{"compound": "β-gallium(III) oxide", "space_group": "C2/m", "system": "vacancy–hafnium defect pair (VO–HfGa), CN(Ga site) = 6 O at 2.00 Å on average, CN(O site) = 3 Ga at 1.87 Å on average, total moment 1 μ_B in the +2 charge state and 0 μ_B in the +1 charge state, using the metastable structure of the +2 charge state", "method": "r2SCAN + one-dimensional multiphonon theory with HSE06 coupling", "remark": "one charge is never the lowest (negative U); the pair isn't bound at some charges; the host also self-traps holes; from an extrapolated curve; the repulsion is overstated; such values missed their lab check badly, and real capture can be far faster", "direct NMP hole capture cross section, 300 K, charge state +1 [cm²]": 5e-21}
{"compound": "HfZrO4 (HZO)", "space_group": "Pc", "system": "hafnium-site chromium (CrHf), spin magnetic moments of 1 and 2 μB in charge states +1 and 0, respectively", "method": "HISS + one-dimensional multiphonon theory with HSE06 coupling", "remark": "the host also self-traps holes; such values missed their lab check badly, and real capture can be far faster", "direct NMP hole capture cross section, 300 K, charge state 0 [cm²]": 9.7e-16}
{"compound": "cubic BAs", "space_group": "F-43m", "system": "interstitial H, net spin 0 μB at charge +1 and 1 μB at charge 0", "method": "HSE06 + one-dimensional multiphonon theory", "remark": "from an extrapolated curve; other routes probably dominate; such values missed their lab check badly, and real capture can be far faster", "σn (direct multiphonon, 300 K, q = +1) [cm²]": 3.2e-20, "σn (direct multiphonon, 150 K, q = +1) [cm²]": 5.8e-22, "σn (direct multiphonon, 450 K, q = +1) [cm²]": 5.7e-19, "direct multiphonon electron capture coefficient at 300 K for the defect in charge state +1 [cm³/s]": 6.2e-13, "local Arrhenius activation energy of the electron-capture cross-section σn at about 300 K, trap charge +1 before capture [eV]": 0.18}
{"compound": "anatase (titania)", "system": "titanium vacancy (VTi), total magnetization (μB): 1 for q = -1, 0 for q = -2, metastable minimum for q = -1", "method": "HISS + one-dimensional multiphonon theory with HSE06 coupling", "remark": "one charge is never the lowest (negative U); such values missed their lab check badly, and real capture can be far faster", "σn (direct multiphonon, 300 K, q = -1) [cm²]": 9.9e-15}
{"compound": "4H-silicon carbide", "space_group": "P63mc", "system": "fluorine–magnesium defect pair (F_i–Mg_Si), Si(k) site, total magnetization 1 μ_B (q = 0) and 0 μ_B (q = -1)", "method": "HISS + one-dimensional multiphonon theory with HSE06 coupling", "remark": "from an extrapolated curve; other routes probably dominate; such values missed their lab check badly, and real capture can be far faster", "direct NMP hole capture cross section, 300 K, charge state -1 [cm²]": 2e-16}
{"compound": "rocksalt magnesia", "system": "magnesium-site rhodium (RhMg), spin magnetic moments of 1 and 2 μB in charge states 0 and -1, respectively", "method": "HISS + one-dimensional multiphonon theory with HSE06 coupling", "remark": "the carrier changes its orbital on the way; depends on where the coupling is taken; such values missed their lab check badly, and real capture can be far faster", "σn (direct multiphonon, 300 K, q = 0) [cm²]": 1.8e-19}
{"compound": "zincblende indium(III) phosphide", "space_group": "F-43m", "system": "indium self-interstitial (In_i), spin magnetic moments of 0 and 1 μB in charge states +3 and +2, respectively", "method": "r2SCAN + one-dimensional multiphonon theory with HSE06 coupling", "remark": "other routes probably dominate; such values missed their lab check badly, and real capture can be far faster", "σn (direct multiphonon, 300 K, q = +3) [cm²]": 6.4e-20}
{"compound": "monoclinic HfO2", "space_group": "P21/c", "system": "Mg on Hf's site next to a vacancy of O, on the O site with 4 Hf neighbours at a mean 2.20 Å, net spin 1 μB at charge -1 and 0 μB at charge -2, in a metastable form at charge -1", "method": "DD-r2SCAN + one-dimensional multiphonon theory with HSE06 coupling", "remark": "depends on where the coupling is taken; such values missed their lab check badly, and real capture can be far faster", "σn (direct multiphonon, 300 K, q = -1) [cm²]": 3.6e-19}